DFT results

GGA-PBEsol run on YAgOS [P3m1] finished: V/N = 21.8 Å3/atom
rSCAN run on molybdenum(IV) sulfide (MoS2), two-dimensional (2D) nanosheet finished: E_vac − E_CBM = 4.51 eV
GGA-PBEsol run on HfSi5N8 [F-43m] finished: computed Eg = 3.20 eV
rev-vdW-DF2 run on Heusler TiNi2Al finished: mean density of states in a window of roughly ±0.2 eV centred on EF = 0.872 states/eV per atom, avg. Fermi velocity vF = 3.046 10⁵ m/s
MACE-MPA-0 (machine-learned potential) run on VNb2CN2 [P-6m2] (remark: without LO-TO splitting) finished: top zone-centre optical mode = 549 1/cm
GGA-PBE run on Zr3TiN4 [R-3m], +1.8% shear deformation between [1-100] and [0001] finished: ⟨dNN⟩ = 2.236 Å, shortest center-to-vertex distance in the Zr coordination polyhedron = 2.264 Å, distance from Zr to its farthest first-shell neighbor = 2.304 Å
r2SCAN+rVV10 run on GeSi4C5 [R3m] (remark: doubtful: it includes the strain energy of another functional's geometry) finished: heat of formation = 0.55 eV/atom
PET-OMAD-S (machine-learned potential) run on In2AlAs3 [I-4m2] finished: bulk modulus K = 58 GPa
RPBE+U run on MgPbSe2 [R3m] finished: direction-averaged hole mass mh (harmonic mean) = 0.750 m0
GFN1-xTB (tight binding) run on SnSi3CGe3 [Cm] finished: V/N = 20.5 Å3/atom
r2SCAN+D4 run on Mg2SiO4 [Fd-3m], +1.8% shear strain between [001] and [110] finished: frequency of the lowest Γ-point optical mode (negative values denote imaginary frequencies) = 207.0 1/cm
GGA-PBEsol run on Pt2Pd3Ge2Sn3 [P3m1], at 6 GPa finished: V/N = 18.7 Å3/atom
r2SCAN+rVV10 run on AuCu2Sn [F-43m] (remark: doubtful: it includes the strain energy of another functional's geometry) finished: heat of formation = 0.08 eV/atom
GGA-PBE run on VReS2Te2 [Pm] finished: mean density of states in a window of roughly ±0.4 eV centred on EF = 0.495 states/eV per atom
r2SCAN+rVV10 run on CdHgZnTe3 [Cm] finished: average electron effective mass = 0.06 m0
GGA-PBEsol run on cubic lanthanum aluminum oxide [Pm-3m], under biaxial strain of -2.25% in the (001) plane, other dimensions fixed finished: ⟨dNN⟩ = 2.004 Å, shortest center-to-vertex distance in the O coordination polyhedron = 1.843 Å, distance from O to its farthest first-shell neighbor = 1.886 Å
MS2 run on tetragonal lead titanium oxide [P4mm] (remark: doubtful) finished: average electron effective mass = 0.83 m0
MACE-MPA-0 (machine-learned potential) run on AuAlC2O6 [R-3] (remark: doubtful: it relaxed to a cell whose proportions differ from the given one's by over 8%; without LO-TO splitting) finished: top zone-centre optical mode = 1353 1/cm
B3PW91 run on GeS2 [P42/nmc] finished: computed Eg = 2.50 eV [measured: GeS2 (phase not stated): band gap 3.4 eV]
vdW-DF2 run on rhombohedral MnBi2Se4 finished: V/N = 29.6 Å3/atom
GGA-PBE run on zinc manganese oxide (ZnMn2O4) [Imma], under biaxial strain of +1% in the (001) plane, other dimensions fixed finished: magnetization M = 0.29 μB/atom
r2SCAN meta-GGA run on Y2ScIn3N6 [C2], ε = +2.4% along [001], all other strain components zero finished: strain energy = 7.121 meV per atom, uniaxial stress σ (positive in tension) = 7.458 GPa
DFT-LDA run on Ti2InC MAX phase, at 12 GPa finished: mean density of states in a window of roughly ±0.2 eV centred on EF = 0.288 states/eV per atom
HSE06 hybrid DFT run on ScN [P63/mmc] finished: computed lowest direct band-gap energy E_dir = 2.240 eV [measured: ScN (rock-salt, Fm-3m): smallest direct gap 2.1 eV]